When Y2RhAl4Ge2 (space group I4/mmm) is calculated with LDA (remark: doubtful: it includes the strain energy of another functional's geometry), the enthalpy of formation is -0.8 eV atom⁻¹.

When neutral gold on the silicon site in NpAu₂Si₂ (space group I4/mmm, No. 139) (25-atom supercell, referenced to the pure elements) is calculated with PET-OMat-S (machine-learned potential), the E_form is 0.4 eV.

When a neutral P vacancy in CaPt7Sb2P2 (space group I4/mmm) (24-atom cell, from the pure elements) is calculated with r2SCAN+SOC (remark: doubtful: it includes the strain energy of another functional's geometry), the E_form is 3.1 eV.

We ran PET-OMat-S (machine-learned potential) on InGa₃AsPSb₂ (space group I2₁2₁2₁, No. 24) and found that its Hill shear modulus is 29.98 GPa, its E_VRH is 75.01 GPa, its highest Gamma-point phonon wavenumber of the calculated cell is 299.8 cm-1, its mixing enthalpy with respect to P-4m2 InGa₃P₂Sb₂ and P-4m2 InGa₃As₂Sb₂ is 0.080 meV per atom, its Voigt-Reuss-Hill Poisson ratio ν_VRH is 0.251 and its Vickers hardness HV from an empirical formula is 4.527 GPa.

When neutral arsenic on the copper site (site 1 of 3) in Ca₂Cu₄GeAs₃ (space group P-4m2, No. 115) (30-atom supercell, referenced to the pure elements) is calculated with PET-OMAD-S (machine-learned potential), the E_form is 1.9 eV.

We ran r2SCAN on a neutral Mn vacancy (14-fold site) in Mn3Ga4 (space group R-3m) (28-atom cell, Ga-rich) (remark: doubtful) and found that its E_form is 0.4 eV.

When tungsten replacing chromium in SrCrO₄ (space group I4₁/a, No. 88) (on 1 of 4 sublattice sites) is calculated with vdW-DF2 (remark: doubtful: it includes the strain energy of another functional's geometry), the ΔE_sub is -1.8 eV.

We ran rVV10 on antimony replacing sulfur (site 6 of 6) in TaWS₃Se (space group Pm, No. 6) (on 1 of 12 sublattice sites) and found that its D(E) averaged from about 0.4 eV below to about 0.4 eV above EF is 0.506 states/eV per atom.

We ran LDA on Bi₃SbTe₆ (space group P2₁/m, No. 11) (remark: doubtful: it includes the strain energy of another functional's geometry) and found that its enthalpy of formation is -0.1 eV atom⁻¹.

When antimony replacing germanium in YAlGeO₅ (space group Pbam, No. 55) (on 1 of 4 sublattice sites) is calculated with TM, the total spin moment ms of the cell is 1 μB and the highest spin magnetic moment among all atomic sites is 0.240 μB.

We ran HSE06 on Bi substituting for Te in Sr2OTe (space group P4/nmm) (1 in 8) (remark: doubtful: differences from other cells or methods may come from unequal k-meshes, smearings or other settings) and found that its highest spin magnetic moment among all atomic sites is 0.340 μB.

When InPO₄ (space group I4₁/amd, No. 141) is calculated with HSE06, the calculated maximum bandgap in the neighbourhood of the Fermi energy is 5.135 eV and the calculated HOMO-LUMO gap is 5.135 eV. Measurements on InPO4 (orthorhombic, Cmcm) find a band gap of 4.5 eV.

When cobalt replacing zinc in ZnAl₂O₄ spinel (space group Fd-3m, No. 227) (on 1 of 4 sublattice sites) is calculated with HSE06, the ΔE_sub is 0.0 eV.

When Co substituting for V (12-fold site) in V5Se4 (space group I4/m) (1 in 15) is calculated with PBEsol, the ΔE_sub is 1.2 eV.

When HfNb₂Sn (010) (space group P2₁/m, No. 11) (film 3.6 angstroms in thickness) is calculated with r2SCAN+D3(BJ)+SOC, the work function φ is 3.6 eV.

When gadolinium replacing titanium in cubic SrTiO₃ (space group Pm-3m, No. 221) (12.5% Gd substitution) is calculated with r2SCAN, the total spin moment ms of the cell is 6 μB and the highest spin magnetic moment among all atomic sites is 6.492 μB.

When TaW2Sn (space group Ama2) is calculated with MACE-MPA-0 (machine-learned potential), the incompressibility is 280 GPa.

When FrAgSnF6 (space group P312) is calculated with SOGGA, the atomic volume is 22 A^3/atom.

When HgZnS₂ (010) (space group Pna2₁, No. 33) (film 15.9 angstroms in thickness) is calculated with LDA, the VBM depth below vacuum is 6.0 eV.

When Ag3TeSe4 (space group Pmn21) is calculated with mBEEF, the D(E) averaged from about 0.4 eV below to about 0.4 eV above EF is 0.398 states/eV per atom.

We ran HSE06 on Bi substituting for Ge in TiMoSiGe (space group Pmm2) (1 in 8) and found that its ΔE_sub is 1.6 eV.

When iron replacing aluminum in Ta₂AlC MAX phase (space group P6₃/mmc, No. 194) (on 1 of 8 sublattice sites) is calculated with MS1 (remark: doubtful: it includes the strain energy of another functional's geometry), the ΔE_sub is 1.1 eV.

We ran r2SCAN on Ta₃WC₃ (11-20) (space group R3m, No. 160) (film 7.7 angstroms in thickness) and found that its D(E) averaged from about 0.2 eV below to about 0.2 eV above EF is 0.506 states/eV per atom.

We ran HSE06 on SrRhO₆At (space group P312, No. 149) and found that its enthalpy of formation is -1.2 eV atom⁻¹.